Simulation summary

According to rVV10, C10F8 in P21/c (at 1 GPa) (remark: doubtful) has a direction-averaged hole mass mh (harmonic mean) of 6.125 m₀.
At the r²SCAN level, UPtAs2 in P4/nmm, No. 129 (remark: doubtful) shows a cell volume per atom of 19.3 Å3/atom.